DFT results

compound & symmetry & case & functional & remark & result & expt. \\
\hline
FeIr3 & Pm-3m & +2.25% uniaxial strain along [110] & DFT-PBEsol & - & density 19.39 g/cm³; mean distance to the nearest neighbour 2.663 Å; shortest distance from Ir to its first shell of neighbours 2.663 Å; longest distance from Ir to its first shell of neighbours 2.725 Å; mean transverse strain -0.516 % & unstrained FeIr3 (chengdeite, Pm-3m): density 19.3 g/cm³ (X-ray density) \\
InAl4AsSb4 & No. 44 & - & DFT-r2SCAN & - & density 4.464 g/cm³; mean distance to the nearest neighbour 2.609 Å; lattice constant a 4.365 Å; lattice constant b 21.71 Å; lattice constant c 6.159 Å; mean distance from the In site to its 4 nearest neighbours 2.747 Å & - \\
HfMoS2Te2 & No. 156 & - & r2SCAN+rVV10 & - & density 6.927 g/cm³; mean distance to the nearest neighbour 2.586 Å; lattice constant a 3.591 Å; lattice constant c 12.75 Å; mean distance from the Mo site to its 6 nearest neighbours 2.608 Å & - \\
In2S2Se & No. 109 & - & DFT-PBEsol & - & density 4.068 g/cm³; mean distance to the nearest neighbour 2.483 Å; lattice constant a 7.331 Å; lattice constant c 11.32 Å; mean distance from the In site to its 4 nearest neighbours 2.516 Å & - \\
Sr2BiSbO6 & C2/m & - & DFT-PBEsol & - & density 6.788 g/cm³; mean distance to the nearest neighbour 2.135 Å; lattice constant a 10.13 Å; lattice constant b 5.907 Å; lattice constant c 5.968 Å; β of the conventional cell 124.4 ° & - \\
CBr2Te4 & No. 33 & - & r2SCAN+rVV10 & - & density 5.003 g/cm³; mean distance to the nearest neighbour 2.345 Å; lattice constant a 22.14 Å; lattice constant b 4.348 Å; lattice constant c 9.407 Å; mean distance from the Te site to its first shell of neighbours 2.338 Å & - \\
FeMn2Ni & No. 10 & - & DFT-PBEsol & doubtful & density 8.775 g/cm³; mean distance to the nearest neighbour 2.462 Å; lattice constant a 4.265 Å; lattice constant b 2.471 Å; lattice constant c 4.277 Å; β of the conventional cell 109.6 ° & - \\
Pd9Ni2S & No. 123 & - & DFT-PBEsol & - & density 10.97 g/cm³; mean distance to the nearest neighbour 2.681 Å; lattice constant a 3.798 Å; lattice constant c 11.62 Å; mean distance from the S site to its 12 nearest neighbours 2.745 Å & - \\
ZnMoH6 & No. 166 & - & DFT-r2SCAN & - & density 5.615 g/cm³; mean distance to the nearest neighbour 1.681 Å; lattice constant a 3.503 Å; lattice constant c 13.97 Å; mean distance from the H site to its 2 nearest neighbours 1.612 Å & - \\
TaNbSe & No. 99 & - & r2SCAN+D3(BJ) & - & density 10.43 g/cm³; mean distance to the nearest neighbour 2.714 Å; lattice constant a 3.374 Å; lattice constant c 9.867 Å; mean distance from the Se site to its 5 nearest neighbours 2.693 Å & - \\
SbAsTe3 & No. 11 & - & DFT-r2SCAN & - & density 5.862 g/cm³; mean distance to the nearest neighbour 2.850 Å; lattice constant a 7.219 Å; lattice constant b 4.153 Å; lattice constant c 11.14 Å; β of the conventional cell 100.5 ° & - \\
LaFe2AlO6 & P4/mmm & - & DFT-r2SCAN & - & density 5.603 g/cm³; mean distance to the nearest neighbour 2.061 Å; lattice constant a 5.373 Å; lattice constant c 3.835 Å; mean distance from the La site to its 12 nearest neighbours 2.693 Å & - \\